r2SCAN run on IrRh4Cr3 (I4/mmm, no. 139) finished: size of the spin moment per rhodium atom with spin-orbit interaction included = 0.21 μ_B, size of the spin moment per iridium atom with spin-orbit interaction included = 0.51 μ_B
r2SCAN run on NbPuO6 (R-3, no. 148) finished: V/N = 14.4 Å3/atom
r2SCAN run on Fe2La3Ge7 (Cmmm, no. 65) finished: V/N = 20.7 Å3/atom
r2SCAN run on ZrScY2N4 (P2/m, no. 10) finished: mean Y Bader volume = 12.7 Å³, mean Sc Bader volume = 9.2 Å³, mean Zr Bader volume = 11.4 Å³, mean N Bader volume = 14.6 Å³